{"formula": "Ca2NiC2", "sg": "P-3m1", "case": "(010) slab, 4.4 Å film", "xc": "vdW-DF-C09", "remark": "doubtful: it includes the strain energy of another functional's geometry", "specific surface energy [J/m2]": 1.1}
{"formula": "CrCo2Ge Heusler alloy", "case": "(110) slab, 8.0 Å film", "xc": "r²SCAN", "remark": "doubtful: it includes the strain energy of another functional's geometry", "specific surface energy [J/m2]": 2.3}
{"formula": "MgCdS2", "sg": "Pmmn", "case": "(010) surface, 7.9 Å film", "xc": "SCAN+rVV10", "remark": "doubtful: it includes the strain energy of another functional's geometry", "specific surface energy [J/m2]": 0.6}
{"formula": "Y2CuGa", "sg": "Fm-3m", "case": "(110) surface, 4.9 Å film", "xc": "DFT-LDA", "remark": "doubtful: it includes the strain energy of another functional's geometry", "specific surface energy [J/m2]": 1.2}